DFT results

Crystal, Symmetry, System, Method, Remark, ⁶⁹Ga isotropic hyperfine coupling [MHz], Dipolar hyperfine coupling T(⁶⁹Ga) (A∥ = A_iso + 2T) [MHz]
wurtzite gallium(III) nitride, No. 186, "molybdenum interstitial, charge +1, spin 1/2, about C3v symmetry, nucleus: Ga with 4 N at 1.82 to 2.20 Å and 1 Mo at 2.30 Å, 2.3 Å from the atom with the most spin, mean of 3 alike", HSE06, the isotropic part lacks core polarization, -65.0, 2.00
β-gallium(III) oxide, -, "titanium-silicon pair (Ti_Ga–Si_Ga), charge +1, spin 1/2, on the Ga site with 4 O at a mean 1.84 Å and the Ga site with 6 O at a mean 2.00 Å, about Cs symmetry, nucleus: Ga with 4 O at 1.83 to 1.87 Å, 3.46 Å from the atom with the most spin, mean of 2 alike", HSE06, "rough, as it's sensitive to the k-mesh; the isotropic part lacks core polarization", 5.12, 0.53
zinc-blende gallium(III) arsenide, -, "silicon-gallium pair (Si_As–Ga_As), charge 0, spin 1/2, about C1 symmetry, nucleus: Ga with 3 Ga at 2.39 to 2.52 Å, part of the defect and with the most spin", r²SCAN on HSE06 geometries, "sensitive to the k-mesh; rough, as it's sensitive to the k-mesh; the isotropic part lacks core polarization; in a test radical the isotropic part was over 25% off the all-electron value", -132, 75.0